Computed values

At the AM05 level, a neutral O-site vacancy in BiO6Ru2 in P-31m (27-atom supercell, referenced to the pure elements) (remark: doubtful: it includes the strain energy of another functional's geometry) shows a formation energy of 3.3 eV.